DFT results

crystal  space group  system  functional  remark  result
KBa3Ru2O9  P63/mmc, No. 194  neutral vacant ruthenium site, 30-atom cell, from the pure elements  r²SCAN  doubtful: it includes the strain energy of another functional's geometry  defect formation enthalpy ΔHf 9.06 eV
MgZn3O4  P3m1  (11-20) surface, 6.5 Å film  PBEsol  -  ionisation energy 5.92 eV